When substitutional magnesium on the aluminum site in Pt-Al compound PtAl2 (Fm-3m, #225) is calculated with PBEsol on r²SCAN geometries (remark: not checked against measurements), the dissolution energy of Mg with elemental bulk Mg and Al as reference states is 0.54 eV. When substitutional silver on the boron site in tantalum boride TaB2 (P6/mmm, #191) is calculated with DFT-r2SCAN (remark: not checked against measurements; the ideal crystal is unstable in this method), the dissolution energy of Ag with elemental bulk Ag and B as reference states is 4.79 eV. When an iron interstitial defect in titanium aluminum nitride TiAlN2 (I41/amd, #141) (alloy with ordered site occupancies) is calculated with RPBE on r²SCAN geometries (remark: not checked against measurements), the solution energy of Fe relative to bulk Fe is 6.43 eV. When the bound F–vacancy pair, with the vacancy on the P site, in molybdenum phosphide MoP (P-6m2, #187) (F adjacent to 6 Mo and 1 P, including the cost of creating the P vacancy, relative to gas-phase F2 and pure phosphorus) is calculated with DFT-r2SCAN (remark: not checked against measurements), the E_sol (no ZPE) is 0.97 eV and the E_sol (with ZPE) is 0.99 eV. When Os on N's site in TiN (Fm-3m) is calculated with optB86b-vdW on r²SCAN geometries (remark: not checked against measurements), the defect formation energy of dissolved Os, chemical potentials set by bulk Os and N2 is 9.48 eV. We ran DD-PBE0 on r²SCAN geometries on an excess Ag atom in non-crystalline Si4O5N2 (defect charge +1, E_F at mid-gap, mean over cells (lowest-energy site in each)) (remark: not checked against measurements; a learned potential made the glass) and found that its solution energy relative to a free silver atom is -1.05 eV. We ran HSE06 on r²SCAN geometries on an extra Ge atom in organosilicate glass (SiCOH) whose bridges are one-quarter CH2 (defect charge +1, E_F at mid-gap, mean over cells (lowest-energy site in each)) (remark: not checked against measurements; the glass is a bond-switching model) and found that its solution energy relative to a free germanium atom is -0.49 eV. When an extra Rh atom in amorphous MgAl2O4 (charge +2, Fermi level at mid-gap, mean over cells' lowest sites) is calculated with PBEsol on r²SCAN geometries (remark: not checked against measurements; a learned potential made the glass), the solution energy relative to bulk Rh is 3.71 eV and the solution energy relative to a free rhodium atom is -2.97 eV. We ran PBEsol on r²SCAN geometries on an extra Au atom in hydrogenated amorphous silicon carbonitride (SiCN:H) with 39% H (charge 0, mean over cells' lowest sites) (remark: not checked against measurements; the glass is a bond-switching model; charge or spin leaves the guest in some cells; this method may prefer other sites) and found that its solution energy relative to bulk Au is 1.89 eV and its solution energy relative to a free gold atom is -1.85 eV. When substitutional tin on the carbon site in hafnium carbide HfC (Fm-3m, #225) (Δμ_i ≤ 0 and vacancy E_f ≥ 0 as the only bounds on the rich limits, no limits from other compounds) is calculated with PBEsol on r²SCAN geometries (remark: not checked against measurements), the heat of solution of bulk tin at the Hf-rich limit is 5.30 eV and the heat of solution of bulk tin at the C-rich limit is 6.52 eV. We ran optB86b-vdW on r²SCAN geometries on substitutional manganese on the ruthenium site in ruthenium silicide RuSi (Pm-3m, #221) (remark: not checked against measurements) and found that its dissolution energy of Mn with elemental bulk Mn and Ru as reference states is 0.35 eV. When interstitial N in Ta2C (P-3m1) (most stable site, N next to 6 Ta and 2 C, N taken from NH3 with release of H2) is calculated with DFT-r2SCAN (remark: not checked against measurements), the E_sol (no ZPE) is -0.18 eV and the E_sol (with ZPE) is -0.59 eV. We ran DD-PBE0 on r²SCAN geometries on one Ir interstitial in porous carbon-doped oxide (SiCOH) with a methyl-to-Si ratio of 2/3 (defect charge +1, E_F at mid-gap, mean over cells (lowest-energy site in each)) (remark: not checked against measurements; the glass is a bond-switching model) and found that its solution energy relative to a free iridium atom is -2.11 eV. We ran PBEsol on r²SCAN geometries on substitutional chromium on the hafnium site in hafnium nitride HfN (Fm-3m, #225) (Δμ_i ≤ 0 and vacancy E_f ≥ 0 as the only bounds on the rich limits, no limits from other compounds) (remark: not checked against measurements) and found that its heat of solution of bulk chromium at the Hf-rich limit is 2.98 eV and its heat of solution of bulk chromium at the N-rich limit is 1.09 eV. We ran r²SCAN+rVV10 on rescaled r²SCAN geometries on S trapped at a vacancy of Mo in MoSi2 (I4/mmm) (S next to 5 Si, including the vacancy's formation, S taken from S2 gas, removed Mo referred to the pure element) (remark: not checked against measurements; vacancy energies converge slowly with the cell's size in this crystal) and found that its E_sol (no ZPE) is 4.97 eV and its heat of solution with the ZPE correction calculated in r2SCAN is 5.00 eV. When V on Ir's site in IrO2 (P42/mnm) is calculated with RPBE on r²SCAN geometries (remark: not checked against measurements), the dissolution energy of V with elemental bulk V and Ir as reference states is -4.61 eV. We ran optB86b-vdW on r²SCAN geometries on substitutional sodium on the molybdenum site in molybdenum nitride MoN (Pnma, #62) (remark: not checked against measurements; the perfect host can distort, which makes this less sure) and found that its dissolution energy of Na with elemental bulk Na and Mo as reference states is 0.86 eV. When one Fe atom dissolved in the fluorosilicate dielectric (SiOF) with 7% F (defect charge +1, E_F at mid-gap, mean over cells (lowest-energy site in each)) is calculated with PBEsol on r²SCAN geometries (remark: not checked against measurements; the glass is a bond-switching model), the solution energy relative to bulk Fe is 3.81 eV and the solution energy relative to a free iron atom is -1.85 eV. When a potassium substitutional in Al (Fm-3m, #225) is calculated with DFT-r2SCAN (remark: not checked against measurements), the solution energy of K relative to bulk K is 3.31 eV. When substitutional vanadium on the rhodium site in rhodium silicide RhSi (Pnma, #62) is calculated with DFT-r2SCAN (remark: not checked against measurements), the dissolution energy of V with elemental bulk V and Rh as reference states is 1.35 eV. We ran DFT-r2SCAN on substitutional potassium on the titanium site in Ru-Ti compound RuTi (Pm-3m, #221) (Δμ_i ≤ 0 and vacancy E_f ≥ 0 as the only bounds on the rich limits, no limits from other compounds) (remark: not checked against measurements; may not be converged with the cell's size) and found that its heat of solution of bulk potassium at the Ru-rich limit is 5.23 eV and its heat of solution of bulk potassium at the Ti-rich limit is 6.93 eV. We ran PBEsol on r²SCAN geometries on substitutional lanthanum on the copper site in Cu-Al compound CuAl2 (I4/mcm, #140) (remark: not checked against measurements; the whole cell distorts, so it may depend on the cell's size) and found that its dissolution energy of La with elemental bulk La and Cu as reference states is 3.16 eV. We ran PBE0-D3(BJ) on r²SCAN+rVV10 geometries on one H2 molecule in amorphous ZnSnO3 (at one cell's lowest site, centred 2.29 Å from the nearest atom of the undisturbed glass, closest contact H to O 2.16 Å) (remark: not checked against measurements; a learned potential made the glass; for the intact gas, which may also react with the glass; a lower site may be missing) and found that its incorporation energy E_inc (free-gas reference, negative means bound) is 0.31 eV. When the bound B–vacancy pair, with the vacancy on the Ni site, in nickel silicide Ni2Si (Pnma, #62) (the lowest of the inequivalent Ni sites, B next to 8 Ni, one Si atom moved from its own site to a site of Ni, including the vacancy's formation, B taken from α-rhombohedral B, removed Ni referred to the pure element) is calculated with PBEsol on rescaled r²SCAN geometries (remark: not checked against measurements), the E_sol (no ZPE) is 2.52 eV. We ran RPBE on r²SCAN geometries on substitutional nickel on the nitrogen site in tungsten nitride W2N (I41/amd, #141) (remark: not checked against measurements; the host's order may not be its lowest) and found that its defect formation energy of dissolved Ni, chemical potentials set by bulk Ni and N2 is 3.16 eV. When substitutional manganese on the ruthenium site in Ru-Al compound Ru2Al3 (I4/mmm, #139) (Δμ_i ≤ 0 and vacancy E_f ≥ 0 as the only bounds on the rich limits, no limits from other compounds) is calculated with DFT-r2SCAN (remark: not checked against measurements), the heat of solution of bulk manganese at the Ru-rich limit is 0.87 eV and the heat of solution of bulk manganese at the Al-rich limit is -1.05 eV. When substitutional tantalum on the vanadium site in vanadium nitride VN (P-6m2, #187) (Δμ_i ≤ 0 and vacancy E_f ≥ 0 as the only bounds on the rich limits, no limits from other compounds) is calculated with RPBE on r²SCAN geometries (remark: not checked against measurements), the heat of solution of bulk tantalum at the V-rich limit is 0.44 eV and the heat of solution of bulk tantalum at the N-rich limit is -1.50 eV. We ran r²SCAN+rVV10 on one Xe atom in GeSe2 in the amorphous state (energetically preferred site in one glass model, centered 3.31 Å from the nearest atom of the unperturbed network, closest approach Xe–Se at 3.61 Å) (remark: not checked against measurements; a learned potential made the glass) and found that its incorporation energy E_inc (free-gas reference, negative means bound) is -0.09 eV and its ZPE correction to E_sol is 0.01 eV. When a helium interstitial defect in Os-Al compound OsAl (Pm-3m, #221) (He(g) → He at the minimum-energy site, neighbors: 2 Os, 4 Al) is calculated with DFT-r2SCAN (remark: not checked against measurements), the E_sol (no ZPE) is 4.98 eV and the E_sol (with ZPE) is 5.07 eV. We ran DD-PBE0 on r²SCAN geometries on a single added Ir atom in borophosphosilicate glass of composition B:P:Si = 3:2:14 (defect charge -1, E_F at mid-gap, mean over cells (lowest-energy site in each)) (remark: not checked against measurements; the glass is a bond-switching model) and found that its solution energy relative to a free iridium atom is -0.15 eV. We ran DFT-r2SCAN on an excess Ge atom in non-crystalline ZrB2 (inserted into the largest voids, then relaxed, average over sites) (remark: not checked against measurements; a learned potential made the glass) and found that its solution energy relative to bulk Ge is 0.99 eV. When substitutional silicon on the carbon site in zirconium carbide ZrC (Fm-3m, #225) is calculated with RPBE on r²SCAN geometries (remark: not checked against measurements), the solution energy of Si relative to bulk Si and diamond is 2.49 eV.